Computed values

ωB97X-D3(BJ) gives gaseous SnH(OH)3⁻ (doublet, anion of: hydridotrihydroxotin) a largest O-Sn-O angle of 107 degrees.